Simulation summary

We ran r²SCAN ΔSCF on r²SCAN+rVV10 geometries on a surface Co atom (bonded to 9 Co, and to Hf of the adsorbate; 0.2 Å below the adsorbate-free surface's top heavy atom) beside intact adsorbed HfI4 on bare Co(0001) surface (coverage 1.19 per nm²) (remark: its lab check passed, but had no case like this; about the mean of a spin-split line) and found that its Co 2p3/2 core-level shift with respect to the substrate line is 0.11 eV, its initial-state term of ΔEB(Co 2p3/2) relative to the substrate line is -0.02 eV and its Co 2p3/2 XPS shift due to final-state effects, measured from the substrate's own peak is 0.13 eV.